Calculated properties

Compound	Space group	Case	Theory	Remark	Result
HfWPd2Si2	Pmn21	-	GGA-PBEsol	-	D_calc 11.76 g/cm3; mean nearest-neighbour distance 2.484 angstrom; unit-cell edge length a 3.729 angstrom; b-axis lattice constant 6.416 angstrom; cell parameter along the c axis 7.450 angstrom; mean bond length at the W site for 15-fold coordination 2.957 angstrom
Nb2V2C3	R3m, no. 160	-	r²SCAN	-	density of states within about 0.4 eV of the Fermi energy 0.553 states/eV per atom
Ca2AsH	Cmcm, no. 63	Sc on the Ca site (Sc_Ca) (12-fold site), 1 out of 16	r2SCAN+rVV10+SOC	doubtful: it includes the strain energy of another functional's geometry	ΔE_sub 0.61 eV
Ru3RhAl4	I4/mmm, no. 139	neutral Rh-site vacancy (V_Rh), supercell size: 40 atoms	HSE06	-	density of states within about 0.4 eV of the Fermi energy 0.386 states/eV per atom
CdSiP2	I-42d	-	GGA-PBEsol	-	Hill-averaged shear modulus G_H 40.42 GPa; modulus of elasticity (Hill average) 104.3 GPa; stiffness matrix element C11 123.7 GPa; stiffness matrix element C12 61.17 GPa; stiffness matrix element C13 66.74 GPa; stiffness matrix element C33 109.0 GPa
CrRu2Co	P4/mmm	neutral Co vacancy, 32-atom cell	r2SCAN+rVV10	doubtful	density of states within about 0.4 eV of the Fermi energy 1.031 states/eV per atom; spin polarisation near the Fermi level -15.12 %; net spin magnetic moment per cell 1.62 μB; maximum local spin moment 2.669 μB
FeIrO4	I41md, no. 109	neutral Fe-site vacancy (V_Fe), supercell size: 24 atoms	HSE06	doubtful: a label or description may not fit the structure that was computed	net spin magnetic moment per cell 2 μB; maximum local spin moment 2.110 μB
Mg4Te3S	Cm, no. 8	-	LAK	-	calculated bandgap 2.55 eV